DFT results

Q: What does hybrid DFT (HSE06) give for TaNi2Ag (P4/mmm) (on the lattice of VNi2Ag)?
A: The average DOS within approximately ±0.2 eV of the Fermi level is 0.442 states/eV per atom.